compound & system & theory & remark & quadrupole coupling C_Q of ¹⁷O [MHz] \\
\hline
reduced-density amorphous InGaZnO₄ (ρ = 5.24 g cm⁻³) & O atom (bonded to 2 In and 1 Ga; 3.58 Å from the defect) at interstitial H (charge +1; as a hydroxyl; nearest metals In at 2.6 Å, In at 2.6 Å, In at 2.9 Å, Ga at 3.1 Å and In at 3.1 Å) & HSE06 on r2SCAN geometries & such values missed their lab check; a learned potential made the glass & 3.03 \\